Calculated properties

We ran DFT (r2SCAN) on Pd on Mo's site in Mo in Im-3m and found that its Ω$_{rel}$ (supercell size: 216 sites) is -0.6 Å3, its shortest defect–Mo distance is 2.78 Å and its Bader charge on the Pd point-defect atom is -0.87 e.
We ran DFT (r2SCAN) on H trapped at a vacancy of Zr in ZrB2 in P6/mmm (H next to 1 B) (remark: rough, from a coarse k-mesh) and found that its V$_{rel}$ is -3.2 Å3.
When Au$_{\mathrm{i}}$ in GaN (most favourable atomic arrangement for each defect charge) is calculated with DD-r2SCAN (remark: not checked against measurements), the relaxation volume ΔV$_{rel}$ of the +2 charge state, Fermi energy at the valence band edge is 24.4 Å3, the Ω$_{rel}$ for q = +2 with E$_{F}$ at the conduction-band minimum is 36.5 Å3, the rate of change of the formation energy with equibiaxial tensile strain in (001), charge +2, Fermi level at the top of the valence band is -530 meV/%, the dE_f/dε for uniaxial stress ∥ [100] (ε > 0 in tension, q = +2, E$_{F}$ = E$_{VBM}$, min. over orientations) is -204 meV/% and the max. dE_f/dε over orientations (uniaxial stress ∥ [100], tensile ε > 0, q = +2, E$_{F}$ = E$_{VBM}$) is -127 meV/%.
We ran hybrid DFT (HSE06) on V$_{\mathrm{Si}}$ in β-Si$_{3}$N$_{4}$ (most favourable atomic arrangement for each defect charge) (remark: not checked against measurements) and found that its relaxation volume in charge state 0 is -1.5 Å3.